Calculated properties

compound & space group & case & functional & remark & result \\
\hline
excess sulfur atom in a-TiSi & - & in one cell, at the highest saddle of the easiest endless path, with nearby atoms Ti 2.16, Si 2.33, Ti 2.42, Si 2.43, Ti 2.45 Å away & DFT-r2SCAN & a learned potential made the glass & net Bader charge of the sulfur atom -1.43 e; est. partial vol. of S 12.3 Å³; Δr_max over all host atoms (found for Si) 1.03 Å \\
added K atom in a-Y2Si2O7 & - & charge +1, mean over cells & DFT-r2SCAN & a learned potential made the glass & Bader charge on the potassium (K) atom before migration 0.85 e; net spin moment at the start of migration 0.0 Bohr magnetons; nearest-neighbor distance of K in the initial state of migration 2.51 Å; E_strain(IS) of the amorphous host, migration 0.31 eV \\
quartz (SiO2) & P3221, no. 154 & (As_Si–Ga_Si) defect complex, charge +1, spin 1/2, about C1 symmetry, nucleus: Si with 4 O at 1.60 to 1.63 Å, 3.85 Å from the atom with the most spin & r2SCAN on HSE06 geometries & HSE06, which gave the structure, may spread the hole too far & Voronoi atomic spin population ρ -0.001 electrons \\
Ga dangling bond (backed by three N) with added NH2 near the interface of Al2SiO5 on GaN(0001) & - & 0.8 Å into the GaN from interface 1, the Ga face, (0001), of GaN against Al2SiO5 & DFT-r2SCAN & one site in one model; the site was built around H, so may be tight; a lower structure may be missing; the passivant also bonds to other atoms; its depth differs with its charge; not checked against measurements & ΔE of passivation with N2 and H2 molecular references at E_F = E_midgap(GaN), negative = exothermic -0.27 eV; passivation reaction energy (negative if exothermic) from NH3, releasing 1/2 H2, Fermi level at mid-gap of GaN 0.72 eV \\
surface F-transfer reaction Al(N(CH3)2)2* + ZrF4* → Al(N(CH3)2)2F* + ZrF3* on ZrAl3(110) (D023 structure, Al-terminated) & - & - & rev-vdW-DF2 & this method puts whole depositions too far uphill & reaction energy for separately adsorbed reactants and products 0.40 eV \\
rutile-type TiO2 incorporating 1 Zn on the Ti sublattice and 1 Zn in the interstices per 8 formula units & - & lowest arrangement found, stress-free, space group Cm, the ideal rutile cell's axes a ≤ b, single domain at 0 K and fixed strain & DFT (LDA) & the same calculation in r2SCAN+rVV10 missed its lab check; functionals give different forms of the rutile cell; functionals disagree on whether it's polar; the relaxation didn't fully converge; undoped rutile TiO2 comes out much too soft & large-signal ε_r (E ∥ c, ±1 MV/cm) 109; P_ind along c (E = 1 MV/cm) 9.55 μC/cm2; charged energy density for a c-axis field of 1 MV/cm 4.77 J/cm³ \\
fluorinated rutile SnO2(110) slab with 9.3 surface F per nm² & - & reaction Sn* + 4 F* + 4 SiI4(g) → Sn vacancy + SnI4(g) + 4 SiFI3(g) at a top Sn atom (originally bonded to 5 O and 1 F), 1.29 nm² cell & ωB97M-V//r2SCAN+rVV10 & r2SCAN+rVV10 missed its lab check on which materials etch; sensitive to the slab's thickness & overall reaction energy per removed atom 1.09 eV \\
gaseous SiCpH2 & - & name: (cyclopentadienyl)dihydridosilicon & binary-encounter-Bethe (BEB) theory on G0W0 levels//ωB97X-D3(BJ) & this method missed its lab check & maximum total electron-impact ionization cross section 16.7 Å² \\
the reaction SiCl3N(CH3)2* → SiCl2N(CH3)2* + Cl* on Ni/Si-terminated NiSi(010) (axes b < a < c) & - & - & rev-vdW-DF2 & this method missed its lab check & activation energy (E_a) relative to the adsorbed reactant state 0.16 eV; transition-state level on the energy profile, with the gas-phase reactant as zero -0.51 eV \\
m-ZrO2 & - & Zr_i, net spin 0 μB at charge 0 and 1 μB at charge -1, in a metastable form at charge 0 & DD-r2SCAN & - & acceptor ionization energy (-/0) 5.26 eV; (-/0) charge transition level below the CBM 0.75 eV \\
Hf2Si2O5N2 (amorphous) & - & reaction Si-N + H2 → Si-H + H-N of one molecule with one Si-N bond, at one 1.68 Å bond picked as typical, with the attacked Si bonded to 2 O and 2 N, and the leaving N to 2 Si and 1 Hf at angles of 126° and 134° to the bond & r2SCAN on r2SCAN+rVV10 geometries & the same calculation in r2SCAN+rVV10 missed its lab check on reaction energies; a learned potential made the glass; the search is unsure in glasses with a metal; the attacked bond doesn't fully break & net reaction energy E_rxn (reference: molecule in vacuum and empty glass matrix, negative values favorable) 1.53 eV \\
zinc-blende GaP & - & Hf_Ga, net spin 0 μB at charge +1 and 1 μB at charge 0 & HISS & such barriers missed their lab check, and real ones can be far lower & Marcus barrier height for electron trapping at the defect with charge +1 1.20 eV \\
the gas-phase protolysis NbHCl4 + H2 → NbH2Cl3 + HCl & - & - & PW6B95-D3(BJ)//ωB97X-D3(BJ) & the same calculation in ωB97M-V missed its lab check on activation energies & ΔH‡ (298 K, singlet path, vs. separated reactants) 127.7 kJ mol⁻¹ \\
bare (110)-oriented Mo & - & band of the bend of CH bonded to two C and O (mixed with the C-C stretch of CH3 bonded to C; the lower in wavenumber of 2 such; one mode per cell) at the reacting site after the step AlMe2(OiPr) → AlMe(OiPr)* + Me*, 1.1 nm² cell & DFT-PBEsol & not checked against measurements; the product may have lower forms & integrated IR absorption intensity per cell, polarised along the surface normal 0.5 km/mol \\
rhombohedral LaAlO3 & R-3c & Fe on Al's site, net spin 4 μB at charge +1 and 5 μB at charge 0 & DD-r2SCAN & the carrier changes its orbital on the way; from an extrapolated curve; such barriers missed their lab check, and real ones can be far lower & classical barrier for hole capture at charge state 0 (configuration-coordinate diagram) 0.00 eV \\
adsorbate-free Al (111) facet & - & F atom (bonded to 2 Al of the surface) of reacted NF3 (split into N (on Al) and 3 × F (on Al)), coverage 0.91 per nm² & r2SCAN ΔSCF on r2SCAN+rVV10 geometries & not checked against measurements; other products may be lower & BE(F 1s) + Φ(adsorbate-free surface) − BE(F 1s, F bonded to N in NF3 gas) -4.70 eV; F 1s BE shift, initial-state part (adsorbate-free surface WF added, reference: F bonded to N in gas-phase NF3) -1.83 eV; electronic relaxation part of the work-function-corrected fluorine 1s XPS shift vs. F attached to N in NF3 vapour (Φ of the adsorbate-free surface added) -2.87 eV \\